First-principles data

[PBEsol ΔSCF on r2SCAN+rVV10 geometries] bare Ru(0001), surface Ru atom (bonded to H and 9 Ru, and to C of the adsorbate; level with the adsorbate-free surface's top heavy atom) beside reacted thiophene (rearranged), coverage 0.99 per nm² (remark: its lab check passed, but had no case like this; other products may be lower): ruthenium 3d5/2 electron binding energy below the Fermi level after calibration against a single experimental peak = 279.82 eV, binding energy offset of the ruthenium 3d5/2 photoemission peak from the substrate's own peak = -0.17 eV